DFT results

With PBEsol ΔSCF on r2SCAN+rVV10 geometries, we obtain for an I atom (bonded to H, and to Ru of the surface) of intact adsorbed HI on Ru(0001) surface with a 1/4 ML p(2×2) oxygen adlayer in hcp hollow sites (θ = 0.99 nm⁻²) (remark: not checked against measurements; at best metastable, as a reacted form is lower) a ΔBE(I 3d5/2) vs. I bonded to H in HI(g) (adsorbate-free surface work function Φ added) of -1.57 eV.